Computed values

| Formula | System | Method | Remark | Result |
|---|---|---|---|---|
| H-passivated Si(001)-2×1 | cell's unreacted Si-H bonds (14, held in place) around the step BH3(g) + H* → BH2* + H2(g) (at a surface Ge atom next to Si), 2.4 nm² cell | PBEsol Born charges | not checked against measurements; rough, from few k-points | summed IR stretch intensity (before the step, E ⊥ surface) 187 km/mol |
| Ge(100)-(2×1):H with one H bonded to each Ge of every dimer | cell's unreacted Ge-H bonds (7, held in place) around the step Ge-H* + HfCl4 → Ge-Cl* + HfHCl3, 1.3 nm² cell | PBEsol Born charges | not checked against measurements; the product may have lower forms; rough, from few k-points | total IR intensity of their stretching modes after the reaction step (electric field normal to the surface) 138 km/mol |
| hydroxylated α-Al₂O₃(0001) slab bearing 15.3 bridging OH per square nanometer of surface | cell's unreacted O-H bonds (15, held in place) around the step O-H* + HfCl4 → O-HfCl3* + HCl, 1.4 nm² cell | PBEsol Born charges | not checked against measurements; the product may have lower forms; rough, from few k-points | total IR intensity of their stretching modes after the reaction step (electric field normal to the surface) 100 km/mol |
| dried a-SiO₂ with strained, exposed Si and 1.4 × 10¹⁴ free OH groups per cm² | cell's unreacted O-H bonds (1, held in place) around the step O-H* + HfCl4 → O-HfCl3* + HCl, 1.5 nm² cell | PBEsol Born charges | not checked against measurements; one small patch, and a learned potential made the glass; the product may have lower forms; rough, from few k-points | total IR intensity of their stretching modes after the reaction step (electric field normal to the surface) 0.0 km/mol |
| β-phase Si₃N₄ (0001) surface with areal densities of 6.0 NH₂/nm² and 6.0 NH/nm² | cell's unreacted N-H bonds (22, held in place) around the step N-H* + SiH3(NiPr2) → N-SiH3* + HNiPr2, 1.5 nm² cell | PBEsol Born charges | not checked against measurements; rough, from few k-points | summed IR stretch intensity (before the step, E ⊥ surface) 229 km/mol |